crystal	space group	system	functional	remark	result
kesterite-type Cu2GeS4Zn	-	Ga-for-Cu substitution (Ga_Cu) (site 1 of 2), 1 in 8	DFT (r2SCAN)	-	optical reflectance for 589 nm light 24.69 %; index of refraction at 589 nm 2.799; index of refraction at 193 nm 2.644; imaginary part of the refractive index at 193 nm 1.686
ordered Ag2Te0.5SeS1.5	#12	-	DFT (r2SCAN)	-	optical reflectance for 589 nm light 42.88 %; index of refraction at 589 nm 2.891; imaginary part of the refractive index at 589 nm 2.260; index of refraction at 193 nm 1.287; imaginary part of the refractive index at 193 nm 1.641
Au2Cu3Sn	#5	-	DFT (PBEsol)	-	optical reflectance for 589 nm light 66.85 %; index of refraction at 589 nm 1.954; imaginary part of the refractive index at 193 nm 1.853
ZnWSe4	Pnc2	-	MS-PBEl	-	optical reflectance for 589 nm light 53.23 %; index of refraction at 589 nm 2.373; imaginary part of the refractive index at 589 nm 2.987; index of refraction at 193 nm 1.913; imaginary part of the refractive index at 193 nm 1.638
GaAl3P4	Pmm2	neutral Ga vacancy, under -0.75% of biaxial strain in the (100) plane ({110} on the underlying cubic axes), 32-atom cell	PBEsol+D3(BJ)	doubtful: the moment doesn't fit the electron count, so bands are partly filled on this k-mesh	optical reflectance for 589 nm light 22.74 %; index of refraction at 589 nm 2.816; imaginary part of the refractive index at 589 nm 0.132; index of refraction at 193 nm 1.186; imaginary part of the refractive index at 193 nm 2.635
Ca6O8Pt	#225	neutral Li interstitial defect (Li_i), 30-atom cell	DFT (r2SCAN)	-	optical reflectance for 589 nm light 19.30 %; index of refraction at 589 nm 2.457; imaginary part of the refractive index at 589 nm 0.476; index of refraction at 193 nm 1.599; imaginary part of the refractive index at 193 nm 0.792
LuCuO3	R-3c	-	DFT (r2SCAN)	-	optical reflectance for 589 nm light 29.00 %; index of refraction at 589 nm 1.660; imaginary part of the refractive index at 589 nm 1.509; index of refraction at 193 nm 2.113; imaginary part of the refractive index at 193 nm 0.289
C2Cr3N2Ni3	#8	-	DFT (PBEsol)	-	optical reflectance for 589 nm light 57.07 %; index of refraction at 589 nm 3.659; imaginary part of the refractive index at 589 nm 3.519; index of refraction at 193 nm 1.780; imaginary part of the refractive index at 193 nm 2.078